First-principles data

Calculations on Al1 As1 Ga6 Sb6 [R3m] (under 2 GPa) with DFT (PBEsol) yield a volume per atom of 26.9 Å³/atom.
Calculations on TiVGe2Si2 [F222] with DFT-LDA yield a volume per atom of 13.7 Å³/atom.